| Crystal | Symmetry | Case | Theory | Remark | Result |
|---|---|---|---|---|---|
| elementary step CHCHCCHO* + * → CHCHCCO* + H* on Ir(100) | - | - | harmonic transition-state theory on RPBE//rev-vdW-DF2 | - | lg(k_fwd/s⁻¹) at 200 °C 10.8; lg(k_fwd/s⁻¹) at 300 °C 11.5; lg(k_fwd/s⁻¹) at 400 °C 11.9; log10 k_b (s⁻¹ per site, unit coverages) at 300 °C 8.0 |
| N vacancy near the Si3N4/polar-GaN interfaces | - | 0.8 Å into GaN from interface 2, N-face GaN (000-1) / Si3N4, mixed 3 Ga, 1 Si coordination | HISS | one site in one model; a metastable level in HSE06; not converged with the cell's size; the same calculation in HSE06 missed its lab check | trap energy E_T − E_V for the 0/-1 transition, with respect to the GaN valence band 2.16 eV |
| Al3Ni2 | P-3m1, no. 164 | diffusion of interstitial nitrogen | r2SCAN+rVV10 on rescaled r2SCAN geometries | not checked against measurements; the lowest interstitial has a host atom off its site, which may take a high barrier to reach; in the undisturbed crystal it would dissolve less, bind to vacancies more strongly and perhaps move faster; the barrier within one plane is at rougher settings; one hop wasn't confirmed by a DFT saddle, so a barrier may be higher; reaching this path from the most stable site may cost more | energy barrier to diffusion parallel to the (001) plane uncorrected for zero-point vibrations 0.72 eV; migration energy E_m within the (001) plane including r2SCAN ZPE 0.70 eV |
| RuSi | Pm-3m | Hf migration by the vacancy mechanism, on Si's site, paired with a vacancy of Si | r2SCAN meta-GGA | - | Bader atomic charge of hafnium in the transition-state configuration 1.64 e; μ(Hf) at the transition state 0 μ_B; V_rel (saddle point) 7.9 Å3; shortest Hf-Ru interatomic distance at the saddle point 2.41 Å; shortest Hf-Si interatomic distance at the saddle point 3.13 Å |
| O interstitial near the amorphous HfO2/amorphous In2O3 interface | - | in amorphous In2O3, 5.0 Å away from interface 2, relaxed coordination 2 × In + 1 × O in charge state +2 and 3 × In in charge state -2 | HSE06 hybrid DFT | one site in one model; shallow levels aren't counted; includes a wider rearrangement of the stack; the defect moves or rebonds away from this site; its depth differs with its charge | q(E_F = E_VBM), a-In2O3 2 e; stable charge state with the Fermi level at the conduction band minimum of a-In2O3 0.00 e |
| amorphous phase of In-Ga-Zn-O with 1:1:2 cation stoichiometry | - | O atom (bonded to 2 Ga and 1 Zn; 3.69 Å from the defect) at interstitial H (charge +1; as a hydroxyl; nearest metals Ga at 2.5 Å, Zn at 2.6 Å, Ga at 2.7 Å, In at 2.7 Å and In at 2.8 Å) | LAK on r2SCAN geometries | such values missed their lab check; a learned potential made the glass; includes a lasting rearrangement of the glass | electric quadrupole coupling constant C_Q of the O-17 nucleus 4.23 MHz |
| amorphous In-Ga-Zn oxide (In:Ga:Zn = 5:1:6) | - | Ga atom (with a share of the trapped electrons; neighbours O at 1.84, 1.86 and 1.94 Å; nearest metal Zn at 2.65 Å; 1.41 Å from the defect) at an O vacancy (charge 0; the missing O was bonded to 1 In, 1 Ga and 2 Zn; nearest metals Ga at 1.4 Å, Zn at 1.6 Å, Zn at 1.7 Å, In at 2.7 Å and Zn at 3.3 Å) | HSE06 on r2SCAN geometries | such values missed their lab check; a learned potential made the glass | C_Q(⁷¹Ga) 11.6 MHz; η (EFG) 0.53 |
| AlN | - | magnesium–hydrogen defect pair (Mg_Al–H_i), total spin moment of 0 μB in the 0 charge state and 1 μB in the -1 charge state, with a metastable structure in the -1 charge state | HISS | one charge is never the lowest (negative U) | mass-weighted lattice relaxation ΔQ between the 0 and -1 charge states 1.60 amu^½ Å; peak atomic displacement for the 0/-1 charge-state pair 0.76 Å |